the fcc Cu(111) / 11 atomic planes of Ta-terminated rock-salt TaN(111) / fcc Cu(111) junction, listed from the bottom up, matched at 13:9:13 surface cells, strained by up to 1.5%, each crystal's close-packed rows turned from the last one's by 14° then 14°, the two leads aligned by r2SCAN meta-GGA (remark: an idealized interface; a lower structure may exist) -> bottom Cu net Bader charge per unit interface area -4.5 e/nm², net Bader charge per unit area of the TaN 8.9 e/nm², electrons lost per unit area by the upper Cu (Bader analysis, negative if gained) -4.5 e/nm²
H2 adsorbed on Mo(321) precovered with 16.2 Si per nm², 1.11 nm² cell by rev-vdW-DF2 -> intra-adsorbate H–H bond length 0.75 Å